Calculated properties

Formula  Symmetry  Functional  Mean Bader charge (Ca) [e]  Mean Bader charge (Au) [e]  Mean Bader charge (Zn) [e]  Mean Bader charge (Sn) [e]
Ca2AuZnSn2  No. 187  r2SCAN meta-GGA  1.41  -1.21  -0.26  -0.68